Calculated properties

| formula | space group | case | method | remark | result |
|---|---|---|---|---|---|
| Mn$_2$FeCo | - | (11$\bar{2}$0) slab, thickness: approx. 7 Å | LDA | doubtful | net spin moment 0.93 μB per atom |
| ZnIr2Sn2 | P-3m1 | neutral C interstitial, 30-atom cell | r2SCAN | - | maximum displacement of a host atom from its unrelaxed position 0.867 Å |
| Ca$_4$GeTe$_3$Se$_2$ | P1, triclinic | - | PET-OMAD-S (machine-learned potential) | - | Hill shear modulus 26.35 GPa; Hill-averaged Young's modulus 65.09 GPa; highest Gamma-point phonon wavenumber of the calculated cell 197.0 cm-1; excess enthalpy over a mechanical mixture of I4 Ca$_4$GeSe$_5$ and I4 Ca$_4$GeTe$_5$ 21.03 meV atom⁻¹; Poisson's ratio (Hill) 0.235; longitudinal wave velocity of the polycrystalline aggregate 4.098 km/s |
| Y2Pd6B | R-3m | (0001) surface, 4.6 Å film | HSE12s | - | near-Fermi-level density of states (DOS, window half-width ≈ 0.2 eV) 0.279 states/eV per atom |